Simulation summary

Ba15CuSn8Te24 in P1 was studied in HSEsol (remark: the magnetic order is undecided), where its net spin moment equals 0.02 Bohr magnetons per atom.
Within r2SCAN, Ti3NbC in C2/m is found to have a net spin moment of 0.00 Bohr magnetons per atom.
Hf6Co23 in Fm-3m was studied in r²SCAN+rVV10, where its net spin moment equals 1.14 Bohr magnetons per atom. When Hf6Co23 (Fm-3m) is measured, the saturation moment per atom is 0.523 μB (Th6Mn23 type).
Mg7Zn16SnS24 in Pm was studied in r²SCANh, where its net spin moment equals 0.00 Bohr magnetons per atom.
Within r2SCAN, CsCr5S8 in C2/m is found to have a net spin moment of 0.00 Bohr magnetons per atom.
CeRh4B4 in P4_2/nmc was studied in r2SCAN, where its net spin moment equals 0.00 Bohr magnetons per atom.
BaCuP in P6_3/mmc was studied in HSE06, where its net spin moment equals 0.00 Bohr magnetons per atom.
Pb7CrZr8O24 in P1 was studied in B3LYP (remark: the magnetic order is undecided), where its net spin moment equals 0.10 Bohr magnetons per atom.
LiSbSe2 in I4_1/amd was studied in r²SCAN+rVV10, where its net spin moment equals 0.00 Bohr magnetons per atom.
perovskite YGaO3 in Pnma was studied in HSE06, where its net spin moment equals 0.00 Bohr magnetons per atom.
LiCr2B6 in P6/mmm was studied in r2SCAN, where its net spin moment equals 0.00 Bohr magnetons per atom.
Within r²SCAN+rVV10, Ag13Ga2 in P-1 is found to have a net spin moment of 0.00 Bohr magnetons per atom.
Pd3Cu in R-3m was studied in r2SCAN (remark: the magnetic order is undecided), where its net spin moment equals 0.19 Bohr magnetons per atom.
BiMg2O2(AsO4) in Cmcm was studied in r²SCAN+rVV10, where its net spin moment equals 0.00 Bohr magnetons per atom.
Nb6GaSn in Pm-3 was studied in r2SCAN (remark: the magnetic order is undecided), where its net spin moment equals 0.21 Bohr magnetons per atom.
Within r2SCAN, L21 Ru2NbAl is found to have a net spin moment of 0.00 Bohr magnetons per atom.
In15WSe16S8 in P1 was studied in r²SCAN+rVV10, where its net spin moment equals 0.03 Bohr magnetons per atom.
Within r²SCAN+rVV10, La2NBr2 in R-3m is found to have a net spin moment of 0.00 Bohr magnetons per atom.
Within r²SCAN+rVV10, beta-hafnium nitride iodide is found to have a net spin moment of 0.00 Bohr magnetons per atom.
Y2O2(O2) in C2/m was studied in r2SCAN, where its net spin moment equals 0.00 Bohr magnetons per atom.
Within r²SCAN+U, Ca2CoNbO6 in P2_1/c is found to have a net spin moment of 0.00 Bohr magnetons per atom.
Zr5Ge2Sb2 in Cmce was studied in r²SCAN+rVV10, where its net spin moment equals 0.00 Bohr magnetons per atom.
Within PBEsol, Ir3Sn4 in Pnma is found to have a net spin moment of 0.00 Bohr magnetons per atom.
ScMg2Zn in F-43m was studied in r2SCAN, where its net spin moment equals 0.00 Bohr magnetons per atom.
Ag3InI6 in P2_1 was studied in r²SCAN+rVV10, where its net spin moment equals 0.00 Bohr magnetons per atom.
Within r2SCAN, Mo5Ge3C in P6_3/mcm is found to have a net spin moment of 0.00 Bohr magnetons per atom.
Within HSE06, indium niobate (InNbO4) in C2/m is found to have a net spin moment of 0.00 Bohr magnetons per atom.
Within r²SCAN+rVV10, Ag12Zn11In12WSe36 in Cm is found to have a net spin moment of 0.00 Bohr magnetons per atom.
Mn5O8 in C2/m was studied in r²SCANh, where its net spin moment equals 0.00 Bohr magnetons per atom.
Within r²SCAN+rVV10, Ca2Pt2Si in C2/c is found to have a net spin moment of 0.00 Bohr magnetons per atom.
Zr5BN4 in Cmcm was studied in r2SCAN, where its net spin moment equals 0.00 Bohr magnetons per atom.
Li2SnSiS4 in I-42m was studied in PBEsol, where its net spin moment equals 0.00 Bohr magnetons per atom.